With r2SCAN, we obtain for Au on a lattice site in hafnium metal (Hf) (P6₃/mmc) a μ(Au) of 0 μB, a V_rel of -7.1 Å³ and a nearest Au–Hf separation of 3.09 angstrom.